Task: estimate the r2SCAN+rVV10 result for a Cl atom (bonded to 3 Rh of the surface) of reacted SiHCl3 (split into Cl2Si (on Rh), H (on Rh) and Cl (on Rh)) on Rh(111) (clean surface) (coverage 1.01 per nm²) (remark: other products may be lower).
Answer: length of the shortest bond from chlorine to surface rhodium 2.40 Å, longest adsorbate–surface Cl–Rh bond 2.44 Å and perpendicular height above the outermost heavy atom of the adsorbate-free substrate 1.9 Å